Computed values

At the HLE16 level, BiSbIn2O6 [Pmn21] shows a computed band gap of 2.9 eV.
According to mBJ, AsAuHLa [P3m1, no. 156] has a computed band gap of 0.7 eV.
According to hybrid DFT (HSE06), Ir6WZr [P4/mmm, no. 123] has a computed band gap of 0.0 eV.
According to B3PW91, AlBN2 [P-4m2] has a computed band gap of 4.4 eV.